Computed values

WH (tungsten monohydride) in P6₃/mmc, No. 194, (0001) plane strained biaxially by -1.5%; HISS+SOC; volume 8.5 Å^3/atom
Cd1 S3 Zn2 in I4̄m2, No. 119, (001) plane strained biaxially by +0.75%; LDA; volume 20.6 Å^3/atom
Mg1 Rh1 Zr1 in P4/nmm, No. 129; LDA; volume 17.4 Å^3/atom
Sn2Ge3C in P3m1, +1.2% biaxial strain in the (10-10) plane; PBEsol; volume 22.6 Å^3/atom
F3 O1 W1 in Cmcm, No. 63; rVV10; volume 12.9 Å^3/atom
Ba2 Br1 In1 O3 in P4/nmm, No. 129, (001) plane strained biaxially by +1%; r2SCAN+D3(BJ); volume 20.1 Å^3/atom
Nb2Cu3Ag in P-6m2; MACE-MPA-0 (machine-learned potential); volume 14.9 Å^3/atom
LaZrN2I in P21/m, at 2 GPa; SevenNet-0+D3(BJ) (machine-learned potential) (remark: doubtful: it relaxed to a cell whose proportions differ from the given one's by over 8%); volume 21.0 Å^3/atom